{"formula": "Ba2RuF8", "sg": "C2/m", "xc": "r2SCAN meta-GGA", "magnetic moment per atom [μ_B/atom]": 0.00}
{"formula": "CaRuF5", "sg": "C2/c, #15", "xc": "r2SCAN meta-GGA", "magnetic moment per atom [μ_B/atom]": 0.00}
{"formula": "CoPt4Cu5", "sg": "P-1, #2", "xc": "r2SCAN meta-GGA", "magnetic moment per atom [μ_B/atom]": 0.28}
{"formula": "Cs7Au4F", "sg": "C2/m", "xc": "r2SCAN meta-GGA", "magnetic moment per atom [μ_B/atom]": 0.07}
{"formula": "Sr19Cu19O41", "sg": "Cmmm, #65", "xc": "r2SCAN meta-GGA", "magnetic moment per atom [μ_B/atom]": 0.01}
{"formula": "MoPt6Cu", "sg": "P4/mmm, #123", "xc": "r2SCAN meta-GGA", "magnetic moment per atom [μ_B/atom]": 0.00}
{"formula": "Cr(BF4)F", "sg": "C2/c", "xc": "r2SCAN+U", "magnetic moment per atom [μ_B/atom]": 0.57}
{"formula": "FeNi7", "sg": "Fm-3m, #225", "xc": "r2SCAN meta-GGA", "magnetic moment per atom [μ_B/atom]": 1.00}
{"formula": "HgRuBr6", "sg": "C2/m, #12", "xc": "r2SCAN+rVV10", "magnetic moment per atom [μ_B/atom]": 0.00}
{"formula": "NaGdSiS4", "sg": "P2_1, #4", "xc": "r2SCAN meta-GGA", "magnetic moment per atom [μ_B/atom]": 0.00}
{"formula": "V4Ni2C", "sg": "Fd-3m", "xc": "r2SCAN meta-GGA", "magnetic moment per atom [μ_B/atom]": 0.00}
{"formula": "Nb2MoMn", "sg": "Pmma", "xc": "r2SCAN meta-GGA", "magnetic moment per atom [μ_B/atom]": 0.00}
{"formula": "C14H12CoN4", "sg": "C2/c, #15", "xc": "r2SCAN+rVV10", "magnetic moment per atom [μ_B/atom]": 0.00}
{"formula": "CaYb(CN2)Br2", "sg": "Cm, #8", "xc": "r2SCAN meta-GGA", "magnetic moment per atom [μ_B/atom]": 0.00}
{"formula": "Sr7Mn4O12", "sg": "P2_1/c, #14", "xc": "r2SCAN+U", "magnetic moment per atom [μ_B/atom]": 0.00}
{"formula": "Ba2Sr3Bi3", "sg": "P63/mcm", "xc": "r2SCAN+rVV10", "magnetic moment per atom [μ_B/atom]": 0.11}
{"formula": "Cs2LiFe(CN)6", "sg": "Fm-3m, #225", "xc": "r2SCAN meta-GGA", "magnetic moment per atom [μ_B/atom]": 0.06}
{"formula": "MoP5O15", "sg": "P2_1/m, #11", "xc": "r2SCAN+U+rVV10", "magnetic moment per atom [μ_B/atom]": 0.05}
{"formula": "Cd2MnSbO6", "sg": "C2/m, #12", "xc": "r2SCAN+U", "magnetic moment per atom [μ_B/atom]": 0.00}
{"formula": "HgMnTe2", "sg": "R3m, #160", "xc": "r2SCAN+rVV10", "magnetic moment per atom [μ_B/atom]": 0.80}
{"formula": "MnTiS3", "sg": "R-3, #148", "xc": "r2SCAN meta-GGA", "magnetic moment per atom [μ_B/atom]": 0.00}
{"formula": "Mg4VPt15", "sg": "P4/mmm, #123", "xc": "r2SCAN meta-GGA", "magnetic moment per atom [μ_B/atom]": 0.00}
{"formula": "Cs3HgF6", "sg": "P21/c", "xc": "r2SCAN meta-GGA", "magnetic moment per atom [μ_B/atom]": 0.00}
{"formula": "Hf4MnIr3", "sg": "I4/mmm, #139", "xc": "r2SCAN meta-GGA", "magnetic moment per atom [μ_B/atom]": 0.00}